| Formula | Symmetry | Theory | ΔH_f [eV atom⁻¹] |
|---|---|---|---|
| FeAs2P2 | C222_1, no. 20 | DFT-PBE | -0.18 |
| RbAgCdAs4 | I-4m2, no. 119 | r2SCAN+rVV10 | -0.12 |